First-principles data

Within r2SCAN+rVV10, the band of the O-H stretch of hydrogen-bonded OH bonded to two Al and Zn (the higher in wavenumber of 2 such; one mode per cell) at the reacting site after the step O-SiMe3* + ZnEt2 → O-ZnEt* + SiMe3Et (earlier: SiMe3(NMe2) binds at O-H and loses NMe2 as HNMe2) on hydroxylated α-Al2O3(0001) surface with 15.3 bridging OH groups per nm² (1.4 nm² surface cell) (remark: the product may have lower forms) is found to have a d_avg of the bonds involved in the stretching mode of 0.970 Å, an interatomic force constant along the bond axis, from the Cartesian Hessian of 44.2 eV/Å² and a d(H···O) of 1.86 Å.